Calculated properties

The (001) surface of Mn5Ga2B2 in Cmce (ending in half a plane of MnGa2 over B) was studied in r2SCAN, where its Mn surface-atom displacement along the outward normal, referenced to the slab center equals 0.24 Å.
Within r2SCAN+rVV10, the (100) surface of Cu(SCN)2 in P-1 (ending in S over C, from the bulk band edges) is found to have an E_vac − E_CBM of 5.54 eV.
Within r2SCAN, a complex of substitutional Zr on the In site and substitutional F on the O site (Zr_{In}–F_{O}) in c-In2O3 is found to have an E_rel (lowest found at r = 4.78 Å, q = +2, zero at the nearest pair) of -0.18 eV and an E_rel (lowest found at r = 4.98 Å, q = +2, zero at the nearest pair) of -0.19 eV.
Within r2SCAN, a random substitutional alloy of Ni0.067B0.933As in F-43m, #216 is found to have a site-averaged size of the atomic-sphere spin moment on nickel of 0.46 Bohr magnetons.
Si on P's site in Ca5Al2P6 in Pbam (site 4h at 0.01 0.41 0.5, in the growth that favours it most) was studied in r2SCAN with HSE06 band edges, where its E_form at the VBM (q = +1) equals 1.62 eV, its E_form at the VBM (q = 0) equals 1.82 eV and its E_form at the VBM (q = -1) equals 2.50 eV.
CsAgI2Br6 in P1, #1 was studied in r2SCAN+rVV10, where its calculated minimum direct band gap equals 1.43 eV and its calculated SOC-corrected band gap equals 1.20 eV.
Substitutional O on the As site (O_{As}) in SrMg2As2 in P-3m1, #164 was studied in r2SCAN+rVV10 with HSE06 band edges, where its (+1/0) CTL above the VBM equals 1.49 eV and its (+1/0) CTL below the CBM equals 0.46 eV.
the Mg4Ag2In5 (0 0 1) surface in P2/m, #10 (terminated by In over MgIn and, on the other side, terminated by MgIn over In) was studied in r2SCAN, where its mean E_surf equals 0.66 J m-2 and its mean tensile surface stress averaged over in-plane directions equals 1.5 N/m.
Within r2SCAN with HSE06 band edges, Co on Y's site in YCoO3 in Pnma (in equilibrium with the phases into which the crystal would decompose) (remark: further charges may be stable) is found to have a formation energy (EF = Eg/2) of 1.38 eV.
Within r2SCAN, the ZnBeS2 (1 0 0) surface in Pna21, #33 (terminated by ZnBeS2 over ZnBeS2) is found to have a specific surface energy of 0.55 J m-2.
C8H6Cl2O4 in Pnma, #62 was studied in r2SCAN+rVV10 with HSE06 band edges, where its n-type pinning energy below the conduction band minimum equals -0.41 eV.
Within r2SCAN with HSE06 band edges, substitutional O on the N site (O_{N}) in MoN2 in P63/mmc, #194 (assuming phase equilibrium with the bulk decomposition products) is found to have an E_form at the VBM (q = +1) of 1.61 eV, an E_form at the VBM (q = 0) of 2.40 eV and an E_form at the VBM (q = -1) of 3.41 eV.
the SrAu2SiTe4 (0 0 1) surface in I222, #23 (terminated by 2 Te over SrAu2Si) was studied in r2SCAN+rVV10, where its specific surface energy equals 0.23 J m-2.
Substitutional Ni on the Bi site (Ni_{Bi}) in rhombohedral BiI3 was studied in HSE06, where its (+1/0) CTL above the VBM equals 0.05 eV, its (+1/0) CTL below the CBM equals 3.04 eV, its (0/-1) CTL above the VBM equals 0.35 eV, its (0/-1) CTL below the CBM equals 2.73 eV, its (-1/-2) CTL above the VBM equals 2.77 eV and its (-1/-2) CTL below the CBM equals 0.31 eV.
Within r2SCAN, the (100) surface of HfAg in P4/nmm (ending in half a plane of HfAg over HfAg) is found to have a specific surface energy of 2.01 J m-2.
Diffusion of interstitial Mn in hexagonal La2O3 (triply positive, unpaired electrons: 4) was studied in r2SCAN (remark: The lowest form's or the saddle's largest moves, in the smaller cell and then in HSE06, add up to over 0.8 Å, so HSE06's value is less sure), where its ΔEm for migration in the (0 0 1) plane equals 1.14 eV and its upper limit on E_mig for 3D diffusion equals 2.19 eV.
Within r2SCAN, the LaRu2Al2B (0 0 1) surface in P4/mmm, #123 (terminated by a half layer of La over Al) is found to have an E_vac − EF of 2.45 eV.
Within r2SCAN+rVV10 with HSE06 band edges, a native Te interstitial (Te_{i}) in defect chalcopyrite ZnAl2Te4 is found to have a (-1/-2) CTL above the VBM of 2.21 eV and a (-1/-2) CTL below the CBM of 0.23 eV.
Na2BiUO6 in P21/c, #14 was studied in r2SCAN, where its shortest U–O bond length equals 2.07 Å, its shortest Bi–O bond length equals 2.22 Å and its shortest Na–O bond length equals 2.37 Å.
Within r2SCAN with HSE06 band edges, substitutional O on the P site (O_{P}) in defect zincblende Si3P4 is found to have a ZPL (h⁺ capture at q = 0) of 0.64 eV, a dFC (hole capture, initial charge state 0) of 0.24 eV, a mean phonon energy Eph for capture of a hole by the 0 charge state of 27 meV, a lower bound to the Huang-Rhys S factor for hole capture at a centre in charge state 0 of 8.7, a crossing-point barrier for nonradiative multiphonon hole capture by the center in charge state 0 of 0.17 eV and an emission maximum assuming radiative hole capture by a center of charge 0 of 0.41 eV.
Within r2SCAN, the BaAl4Sb2O12 (1 1 0) surface in I4/m, #87 (terminated by a half layer of Ba over 3 O) is found to have a Ba surface-atom displacement along the outward normal, referenced to the slab center of -0.34 Å.
The (110) surface of Hg4TeS3 in Pmn21 (ending in Te over Hg) was studied in r2SCAN+rVV10, where its specific surface energy equals 0.28 J m-2.
Within r2SCAN, the (101) surface of cotunnite-type SrH2 in Pnma (ending in SrH over H) is found to have a specific surface energy of 0.68 J m-2.
Within r2SCAN, the NbPd3Zn2 (0 0 1) surface in P4/mmm, #123 (terminated by a half layer of Zn over Pd and Zn) is found to have an E_vac − EF of 4.07 eV.
the HgZn3S4 (1 1 0) surface in Pmn21, #31 (terminated by HgS over ZnS, from the bulk band edges) was studied in r2SCAN, where its VBM depth below vacuum equals 6.04 eV.
Within r2SCAN, a random substitutional alloy of Sc0.75Mn0.25IrSi in Pnma, #62 is found to have a site-averaged size of the atomic-sphere spin moment on manganese of 3.94 Bohr magnetons.
The (101) surface of La14MgIn in P4/mmm (ending in La7Mg over La7In) was studied in r2SCAN, where its E_vac − EF equals 3.14 eV.
Within r2SCAN with HSE06 band edges, substitutional Fe on the Ga site (Fe_{Ga}) in InGaN2 in Pmc21, #26 is found to have a (+2/+1) CTL above the VBM of 0.21 eV, a (+2/+1) CTL below the CBM of 1.37 eV, a (+1/0) CTL above the VBM of 0.55 eV and a (+1/0) CTL below the CBM of 1.04 eV.
B vacancy in Na2BeB2O5 in C2/c (in the growth that favours it most) was studied in r2SCAN with HSE06 band edges, where its formation energy (EF = Eg/2) equals 3.72 eV.
Within r2SCAN+rVV10, Cu and In on each other's sites in CuInTeS in Cc (charge: 0) is found to have a formation energy of a pair of neighbouring anti-site defects of 0.81 eV.
A native P interstitial (P_{i}) in Ga3AlP4 in I-42m, #121 was studied in HSE06, where its (+1/0) CTL above the VBM equals 1.23 eV, its (+1/0) CTL below the CBM equals 1.06 eV, its (0/-1) CTL above the VBM equals 1.30 eV and its (0/-1) CTL below the CBM equals 0.99 eV.
Within r2SCAN+rVV10 with HSE06 band edges, H in an interstitial position (H_{i}) in W2MoSe6 in P-6m2, #187 is found to have a ZPL (h⁺ capture at q = 0) of 1.16 eV, a dFC (hole capture, initial charge state 0) of 0.18 eV, a mean phonon energy Eph for capture of a hole by the 0 charge state of 28 meV, a lower bound to the Huang-Rhys S factor for hole capture at a centre in charge state 0 of 6.2, a crossing-point barrier for nonradiative multiphonon hole capture by the center in charge state 0 of 1.39 eV and an emission maximum assuming radiative hole capture by a center of charge 0 of 0.99 eV.